HCl-modified α-MoO$_{3}$(010) (5.4 molecules/nm² adsorbed on the bare surface), surface area of 1.29 nm² per cell; r²SCAN+rVV10 (remark: a rebuilt layer, which a real surface needn't reach; from a provisional projection; the slab may be too thin); mean Cl-Mo ICOHP (added Cl bonded to 1 Mo): -4.81 eV; mean Cl-Mo bond order ICOBI (added Cl bonded to 1 Mo): 0.88